Simulation summary

With r2SCAN, we obtain for Na3Ga3Te2O12 (space group Ia-3d) an average electron effective mass of 0.38 m_0.
With r2SCAN, we obtain for Sm(HCO2)3 (space group R3m) an average electron effective mass of 1.30 m_0.
With r²SCAN+rVV10, we obtain for orthorhombic SrLaAgS3 (space group Pnma, orthorhombic) an average electron effective mass of 0.96 m_0.
With r2SCAN, we obtain for AgBiPdF6 (space group P42nm) an average electron effective mass of 17.00 m_0.
With r²SCAN+U, we obtain for orthorhombic MnVO4 (space group Imma, orthorhombic) an average electron effective mass of 1.60 m_0.
Calculations on Ag2S2O7 (space group C2/m) with r2SCAN yield an average electron effective mass of 0.47 m_0.
With r2SCAN, we obtain for KFeInH6 (space group P312) an average electron effective mass of 1.20 m_0.
With r2SCAN, we obtain for monoclinic Na4Lu(CO3)3F (space group Cc, monoclinic) an average electron effective mass of 0.73 m_0.
With r²SCAN+rVV10, we obtain for monoclinic C4H6DyFO6 (space group C2/m, monoclinic) an average electron effective mass of 1.70 m_0.
With r2SCAN, we obtain for InAl2F9 (space group P321) an average electron effective mass of 0.75 m_0.
With r²SCAN+rVV10, we obtain for monoclinic C14H12FeN2O6 (space group C2/c, monoclinic) an average electron effective mass of 6.40 m_0.
With r²SCAN+rVV10, we obtain for orthorhombic SrY2S4 (space group Cmcm, orthorhombic) an average electron effective mass of 0.55 m_0.
With r2SCAN, we obtain for orthorhombic RbF·H2O (space group Pnma, orthorhombic) an average electron effective mass of 0.51 m_0.
Calculations on Bi2Pt2O7 pyrochlore with r2SCAN yield an average electron effective mass of 1.30 m_0.
With r²SCAN+rVV10, we obtain for tetragonal RbCaBr2Cl (space group P4/mbm, tetragonal) an average electron effective mass of 0.39 m_0.
Calculations on PbGaF5 (space group C2/c) with r2SCAN yield an average electron effective mass of 0.70 m_0.